Crystal  Space group  Theory  Remark  top zone-centre optical mode [cm⁻¹]
Pt3PdIn2  No. 123  GGA-PBEsol  without LO-TO splitting  184